Simulation summary

## PTeSe3 in P21/c
HSE06 hybrid DFT results
calculated smallest valence-to-conduction band separation at the same k-point: 1.60 eV
calculated band gap with SOC: 1.47 eV
calculated direct band gap with SOC: 1.61 eV

## Li3NpV2Se6 in P-1
HSE06 hybrid DFT results
calculated smallest valence-to-conduction band separation at the same k-point: 1.34 eV

## Na3Ni2SnO6 in P-1
r2SCAN+U results
calculated smallest valence-to-conduction band separation at the same k-point: 0.69 eV
calculated band gap with SOC: 0.61 eV

## Cs2Cu(SeO4)2·4H2O in P2_1/c
HSE06 hybrid DFT results
calculated smallest valence-to-conduction band separation at the same k-point: 4.81 eV

## RbMg(NH)(NH2) in Pnma
r2SCAN+rVV10 results
calculated smallest valence-to-conduction band separation at the same k-point: 2.35 eV

## Cu2PdBr8 in C2/m
HSE06 hybrid DFT results
calculated smallest valence-to-conduction band separation at the same k-point: 0.76 eV
calculated band gap with SOC: 0.55 eV
calculated direct band gap with SOC: 0.74 eV

## Na2YVF8 in Cmmm
HSE06 hybrid DFT results
calculated smallest valence-to-conduction band separation at the same k-point: 3.71 eV

## MgAu2F8 in P2_1/c
HSE06 hybrid DFT results
calculated smallest valence-to-conduction band separation at the same k-point: 4.20 eV
calculated band gap with SOC: 4.07 eV
calculated direct band gap with SOC: 4.10 eV

## BaSn2Te3 in Pmc2_1
HSE06 hybrid DFT results
calculated smallest valence-to-conduction band separation at the same k-point: 0.97 eV
calculated band gap with SOC: 0.84 eV
calculated direct band gap with SOC: 0.91 eV

## Sr2Pb2HoCu3O8 in P4/mmm
HSE06 hybrid DFT results
remark: 4f levels left out
calculated smallest valence-to-conduction band separation at the same k-point: 2.21 eV
calculated band gap with SOC: 2.18 eV

## Li4ZnSe3 in Cc
HSE06 hybrid DFT results
calculated smallest valence-to-conduction band separation at the same k-point: 2.95 eV
calculated band gap with SOC: 2.88 eV

## C18H26Cl2N2 in P-1
HSE06 hybrid DFT results
calculated smallest valence-to-conduction band separation at the same k-point: 3.40 eV
calculated band gap with SOC: 3.36 eV